Computed values

| compound | space group | system | method | remark | result |
|---|---|---|---|---|---|
| Pt_3 on single-layer MoTe2 | - | without surface reaction | r2SCAN+rVV10 | this method missed its lab check | ΔE(upright or heaped − flat-lying) 0.05 eV |
| reaction Hf(N(CH3)2)3Cp(g) + SiH3N(CH3)2(g) → HfSi(s) + CH3NCH2(g) + 4 C2H4(g) + 3 HCN(g) + 4 H2(g) | - | - | rev-vdW-DF2 | this method missed its lab check, putting depositions too far uphill | ΔE_el for the reaction 9.62 eV; reaction Gibbs energy at 200 °C with all gaseous species at partial pressures of 1 bar 1.60 eV; reaction Gibbs energy at 300 °C with all gaseous species at partial pressures of 1 bar 0.17 eV; reaction Gibbs energy at 400 °C with all gaseous species at partial pressures of 1 bar -1.26 eV |
| rutile GeO2 | P42/mnm | Ga on Ge's site next to Sb on Ge's site, in its lowest form at each charge | HSE | not checked against measurements | formation energy relative to the unstrained crystal at -1.5% hydrostatic volume strain, defect charge 0 210 meV; formation energy relative to the unstrained crystal at +1.5% hydrostatic volume strain, defect charge 0 -200 meV; strain-induced shift in formation energy under -2% in-plane biaxial strain on (001), charge state q = 0 323 meV; strain-induced shift in formation energy under +2% in-plane biaxial strain on (001), charge state q = 0 -248 meV; formation energy change ΔE_form of the defect in charge state 0 (uniaxial stress ∥ [100], -1% strain) 38 meV; formation energy change ΔE_form of the defect in charge state 0 (uniaxial stress ∥ [100], +1% strain) -40 meV |
| amorphous In-Ga oxide (In:Ga = 1:1) | - | O atom (neighbours Ga at 1.85 Å (which has 5 O), Ga at 2.02 Å (5 O), In at 2.19 Å (6 O), In at 2.31 Å (6 O)), defect-free, quenched sample 8 | LAK ΔSCF on r2SCAN geometries | not checked against measurements; a learned potential made the glass | O 1s core-level shift (CLS) from the mean O binding energy in the pristine film -0.03 eV |
| Ru replacing Si at the (211) twin in C11b-structured WSi2 | - | most favorable segregation site, 1 solute per 0.85 nm² | r²SCAN | - | distance from the Ru solute to the nearest Si atom 2.28 Å; distance from the Ru solute to the nearest W atom 2.62 Å; Bader charge of solute Ru -1.56 e; on-site moment of the Ru solute by Hirshfeld population analysis 0.00 μ_B; Voronoi cell volume of the Ru solute 13.6 Å^3 |
| 4H-SiC | - | F-Ga pair (F_C–Ga_Si), most stable configuration of each charge state | DD-r2SCAN | not checked against measurements | defect relaxation volume for q = 0 8.2 Å^3; slope of the defect formation energy versus biaxial strain in the (001) plane (tensile positive) for charge state 0 -70 meV/%; dE_f/dε for uniaxial stress ∥ [100] (ε > 0 in tension, q = 0, min. over orientations) -71 meV/%; dE_f/dε for uniaxial stress ∥ [100] (ε > 0 in tension, q = 0, max. over orientations) 59 meV/% |
| tetragonal RuO2 | P4_2/mnm | P interstitial, in equilibrium with PH3 and H2 at 1 bar each, compound phases excluded | PBEsol on rescaled r2SCAN geometries | not checked against measurements; run without spin, though r2SCAN would give the crystal moments | log₁₀ solubility of P (P/host atomic ratio) at 100 °C -3.6 |
| gas-phase dissociation GeCl2(PMe3) → GeCl2 + PMe3 | - | - | CCSD(T)//ωB97X-D3(BJ) | not checked against measurements | bond dissociation energy D_0 1.10 eV |
| bare rutile TiO2(110) | - | ordered monolayer of the alcohol C10H5F17O (R-OH → RO* + H*, R = 1H,1H,2H,2H-perfluorodecyl, H* on a surface anion), 3.49 molecules per nm², 2 per cell | rev-vdW-DF2 | this kind of calculation missed its lab check; sensitive to the slab's thickness; such tilts were far too large; protons moved, so the layer isn't quite the equation's product | mean tilt angle θ of the tails relative to the surface normal 26 ° |
| bixbyite In2O3 | - | Ga-N pair (Ga_In–N_O), charge 0, spin 1/2, on the In site with 6 O at a mean 2.19 Å, about C1 symmetry, nucleus: In with 5 O at 2.17 to 2.21 Å and 1 N at 2.25 Å, 2.25 Å from the atom with the most spin | r2SCAN on HSE06 geometries | the isotropic part lacks core polarization | ¹¹⁵In isotropic hyperfine constant -155 MHz; ¹¹⁵In dipolar hyperfine coupling T (A∥ = A_iso + 2T) 2.25 MHz |
| bare RuAl(110) | - | ordered monolayer of the carboxylic acid C13H26O2 (R-COOH → RCOO* + ½ H2, R = dodecyl) | optB88-vdW on rev-vdW-DF2 geometries | this kind of calculation missed its lab check; r2SCAN+rVV10's magnetism here may be an artefact | most stable coverage by energy per molecule (among 3.19, 3.99 and 5.32) 5.32 molecules/nm² |
| HfSiO4 | I41/amd | B on Si's site next to P on Si's site, charge 0, Cs symmetry | HSE06 at r2SCAN's lattice | - | average distance between the defect P atom and 4 neighboring O atoms 1.538 Å; average distance between the defect B atom and 4 neighboring O atoms 1.509 Å |
| gaseous Mn(OH)(Me-amd) | - | name: (N,N'-dimethylacetamidinato)(hydroxo)manganese | ωB97M-V//ωB97X-D3(BJ) | spin-contaminated | ΔE for cation relaxation from the neutral equilibrium structure -0.40 eV |
| cubic Y2O3 | Ia-3 | Hf-N pair (Hf_Y–N_O), charge +1, spin 1/2, on the Y site with 6 O at a mean 2.28 Å, about C1 symmetry, nucleus: O with 4 Y at 2.21 to 2.34 Å, 4.66 Å from the atom with the most spin | HSE | - | p-projected spin magnetization within the atom's PAW sphere 0.011 electrons |
| non-crystalline Ta3N5 | - | reaction Ta-N + HBr → Ta-Br + H-N of one molecule with one Ta-N bond, attack on the Ta of an TaN6 unit at one 1.9 Å bond chosen for a low saddle point, leaving N shared by 2 Ta with a bridging angle of 145° | PBE0-D3(BJ) on r2SCAN+rVV10 geometries | the same calculation in r2SCAN+rVV10 missed its lab check on reaction energies; a learned potential made the glass; other bonds change too; the search is unsure in glasses with a metal; the molecule splits at another bond first; the attacked bond doesn't fully break | energy change on reaction, starting from the free gas and the gas-free glass (negative when favoured) -0.61 eV |
| a-In–Ga–Zn–O with cation ratio In:Ga:Zn = 2:3:1 | - | O atom (bonded to 1 In, 1 Ga and 1 Zn; 3.23 Å from the defect) at interstitial H (charge -1; as a hydroxyl; nearest metals Ga at 2.5 Å, In at 2.7 Å, In at 2.8 Å, In at 3.0 Å and Ga at 3.0 Å) | r²SCAN | not checked against measurements; a learned potential made the glass; it may ionize in a larger cell; metals trap two of the electrons, and in HSE06 such forms are almost never as stable as charge +1; without the cell's charged background, about 0.2 eV higher per unit of positive charge; with the core hole its sign may differ | initial-state O 1s binding energy relative to the average for oxygen in the defect-free film -0.09 eV; change in the atom's initial-state O 1s binding energy on introducing the defect 0.33 eV |